| Formula | System | Functional | Remark | Result |
|---|---|---|---|---|
| stepped H-covered Si(001)-(2×1) with SB steps of the nonrebonded type | reaction Si3H8(g) + H* → SiH3* + Si2H6(g) (exchange with a surface group; the molecule's Si atom gives one of its own H atoms to the leaving group, and takes the surface's) at a surface Si atom at a step's edge, 4.73 nm² supercell | r2SCAN+rVV10 | - | ZPE shift of the forward reaction barrier, from the adsorbed state -0.04 eV; change in the transition-state energy on including ZPE, versus separated reactants -0.01 eV; ZPE shift of the initial-state adsorption energy (before reaction) 0.03 eV; zero-point vibrational contribution to the energy of reaction, from isolated reactants to isolated products 0.01 eV |
| alpha-cristobalite SiO2 (101) surface, single silanol coverage 4.9 /nm² | reaction O-H* + ZrCl4 → O-ZrCl3* + HCl (first ligand exchange), 1.63 nm² supercell | r2SCAN+rVV10 | the saddle may be that of another motion | ZPE shift of the forward reaction barrier, from the adsorbed state -0.11 eV; change in the transition-state energy on including ZPE, versus separated reactants -0.08 eV |